First-principles data

Formula, Symmetry, Functional, Mean electron mass [electron masses]
copper hydroxide phosphate, "P2₁/c, no. 14", r²SCAN, 11.00